DFT results

With B3LYP-D4/C-PCM with 12 explicit outer waters, we obtain for the aqueous [In(C6H8N3O2)(H2O)3]²⁺ ion (octahedral, singlet, ligand bound by 1 amine N, 1 carboxyl O and 1 ring N, protonated at ring N; ligand, in any protonation state: L-histidinate) (remark: a structure keeps a stray imaginary mode) an average distance from indium to the nitrogen donor in the ligand's ring of 2.230 Å, an average In–N(amine) bond length of 2.241 Å, a mean length of the In–O bonds to the ligand's carboxyl donors of 2.247 Å, an average In–OH₂ bond length of 2.192 Å, a number of H-bonds donated by the solute to the outer waters of 8 and a count of accepted hydrogen bonds from outer-sphere water of 1.